{"compound": "a-HfO2 with a surface OH coverage of 6.7 per nm²", "system": "reaction O-[C3H9Si]* + InMe3 → O-InMe2* + [C3H9Si]Me (InMe3 = trimethylindium) at a full inhibitor layer of (dimethylamino)trimethylsilane (bound by SiMe3(NMe2) + H* → SiC3H9* + C2H7N; 2.5 per nm²), 1.19 nm² cell", "method": "ωB97M-V//r²SCAN+rVV10", "remark": "not checked against measurements; one patch of a glass that a learned potential made", "reaction energy to the adsorbed products, relative to the separated reactants [eV]": -0.97, "ΔE, separated reactants → separated products [eV]": -0.39}